Computed values

With MACE-MPA-0 (machine-learned potential), we obtain for monoclinic Ta₂ZrN₃ (#12) a mean atomic volume of 11 Å^3/atom.
With DFT (LDA), we obtain for rhombohedral NbLiO₃ (#161) a minimum optical phonon frequency ω_min at the Γ point (imaginary modes negative) of 153.7 cm^-1.
With DFT (LDA), we obtain for monoclinic ordered Sc₁.₅In₀.₅BN₃ (#5) (remark: doubtful) a hole conductivity effective mass (directional harmonic mean) of 1.525 m_e.
Calculations on tetragonal ordered ZnSe₀.₂₅Te₀.₇₅ (#115) with DFT-PBEsol yield an electron band mass of 0.08 m_e.
With DFT-PBE, we obtain for orthorhombic NiPdGeSi (#31) (under biaxial strain of -0.5% in the (100) plane) a maximum first-shell bond length around palladium of 2.833 Å and a perpendicular strain ε⊥ along the (100) normal of 0.827 %.
Calculations on monoclinic AlGaNP (#8) (under biaxial strain of +1.6% in the (001) plane) with DFT-r2SCAN yield a maximum first-shell bond length around phosphorus of 2.397 Å and a perpendicular strain ε⊥ along the (001) normal of -1.317 %.
With DFT-PBE, we obtain for GaAlN2 (P3m1) (+0.5% biaxial strain in the (0001) plane) a computed direct gap Eg,dir of 2.757 eV.
Calculations on EuRu2GaAs (I4mm) (-0.75% biaxial strain in the (001) plane) with DFT-PBE yield a mean atomic volume of 19 Å^3/atom.
With DFT-PBE, we obtain for Mn5Se8 (C2/m) a total magnetic moment per atom of 0.1 μ_B/atom.
Calculations on hexagonal MoTaS₄ (#187) (at p = 6 GPa) with PBE+D3(BJ) yield a ΔV/V of -7.992 %.
Calculations on trigonal Ni₇Ge₂Si₂ (#156) with PET-OMat-S (machine-learned potential) yield a Hill shear modulus of 41.21 GPa, a Young's modulus (Voigt–Reuss–Hill average) of 114.6 GPa, an elastic stiffness constant C11 of 281.4 GPa, an elastic stiffness constant C12 of 183.1 GPa, an elastic stiffness constant C13 of 101.6 GPa and an elastic stiffness constant C33 of 257.0 GPa.
Calculations on monoclinic Ni₃PdGe₂Si₂ (#6) (at p = 2.5 GPa) with DFT-PBEsol yield an electronic DOS in a window of about ±0.2 eV centered on the Fermi energy of 0.277 states/eV per atom.
Calculations on monoclinic Pb₇S₅Te₂ (#12) with DFT-PBEsol yield a d_min(S–first shell) of 2.916 Å and a maximum first-shell bond length around sulfur of 3.076 Å.
With vdW-DF, we obtain for monoclinic PtTaSe₄ (#10) (at p = 1 GPa) a mean atomic volume of 25 Å^3/atom.
With DFT-PBE, we obtain for monoclinic Pd₂GeBi (#8) a d_min(Ge–first shell) of 2.634 Å and a maximum first-shell bond length around germanium of 2.934 Å.
Calculations on orthorhombic Mn₃Fe₅ (#65) with DFT-PBE (remark: doubtful) yield an electronic DOS in a window of about ±0.2 eV centered on the Fermi energy of 1.087 states/eV per atom, a spin polarization near the Fermi level of 25.27 % and a maximum local spin moment of 2.214 Bohr magnetons.